Calculated properties

* clean ruthenium (0001) surface, reaction Hf(OtBu)4 → C16H35HfO4* + H* (by C-H scission; Hf(OtBu)4 = tetrakis(tert-butoxo)hafnium) at a full inhibitor layer of aniline (bound by aniline → C6H6N* + ½ H2; 1.9 per nm²), 1.57 nm² slab cell, gas phase at 10 Pa: transition-state theory on r2SCAN+rVV10 (remark: not checked against measurements; with estimated vibrations) log10 of the prefactor of the reaction from the adsorbed state in s⁻¹ (250 °C) 12.7, log10 of the rate constant of the reaction from the adsorbed state in s⁻¹ (250 °C) 3.3
* the reaction HBr* + O* → OH* + Br* on Si-terminated hexagonal MoSi2(10-11): rev-vdW-DF2 Br-H distance in the transition state (breaking bond) 1.69 Å, H-O distance in the transition state (forming bond) 1.25 Å, magnitude of the transition state's imaginary frequency (rigid slab) 690 cm-1, net Bader charge on the adsorbate in the transition state -1.57 e, zero-point correction to the forward barrier -0.04 eV
* a-InGaZnO₄ at a low density of 5.24 g/cm³, O atom (bonded to 1 In and 2 Ga; 3.10 Å from the defect) at interstitial H (charge -1; as H on metal; nearest metals Ga at 1.6 Å, Zn at 1.8 Å, Ga at 3.0 Å, Zn at 3.2 Å and Ga at 3.3 Å): r2SCAN (remark: such values missed their lab check; a learned potential made the glass; usually not the lowest form at this charge) quadrupole coupling C_Q of ¹⁷O 4.71 MHz, field-gradient asymmetry η 0.39
* Si(100)-(2×1), with one F on each dimer atom, one impact of a neutral 25 eV Ar atom, incident along the normal, aimed at a point 0.1 Å from the middle of the widest gap between the top atoms, on a line that passes 1.89 Å from Si 1.2 Å below the top and 0.15 Å from Si 2.5 Å below the top, slab at 0 K, depths below the host's highest atom, negative above it: r2SCAN molecular dynamics (remark: one trajectory, not a mean) kinetic energy of the projectile (at 1.2 fs) 25.03 eV, kinetic energy of the projectile (at 7.1 fs) 25.02 eV, kinetic energy of the projectile (at 13 fs) 24.95 eV, kinetic energy of the projectile (at 18.9 fs) 24.86 eV, kinetic energy of the projectile (at 24.9 fs) 24.36 eV, kinetic energy of the projectile (at 31 fs) 22.14 eV
* Ir(111)-(2×2) with 0.25 ML of O in fcc sites, C atom (bonded to 3 H and Si; C-Si 1.86 Å; one of 3 alike) of intact adsorbed SiMe4, at a coverage of 0.98/nm²: RPBE ΔSCF on r2SCAN+rVV10 geometries (remark: its lab check passed, but had no case like this; the hole is probably overscreened in this small cell) core-level C 1s binding energy (from the Fermi level, calibrated to one measured line) 283.69 eV
* amorphous In-Ga-Zn oxide (In:Ga:Zn = 2:3:1), O atom (bonded to 2 In and 1 Ga; 3.77 Å from the defect) at an O vacancy (charge +2; the missing O was bonded to 2 In, 1 Ga and 1 Zn; nearest metals Ga at 1.7 Å, Zn at 2.1 Å, In at 2.4 Å, In at 2.5 Å and In at 3.5 Å): r2SCAN (remark: such values missed their lab check; a learned potential made the glass; includes a lasting rearrangement of the glass) quadrupole coupling C_Q of ¹⁷O 5.19 MHz, field-gradient asymmetry η 0.23
* gaseous FeS, name: iron monosulfide: ωB97M-V//ωB97X-D3(BJ) (remark: the triplet is spin-contaminated, so the true gap may differ much) electronic energy of the triplet relative to the quintet 0.52 eV
* first transition state in the aqueous cleavage of the Si-C bond of Si(OH)3-CH(SiH3)2 (a cluster model of SiC or SiCO) by HF, 3 further explicit waters, etchant at 1 mol/L, associative path; at this point: Si-F forms: B3LYP-D4/C-PCM Si-C distance (bond to the leaving group) 1.869 Å, magnitude of the imaginary frequency 156 cm-1, Si-F distance (forming bond) 2.179 Å, angle between the forming bond and the bond to the leaving group 83 degrees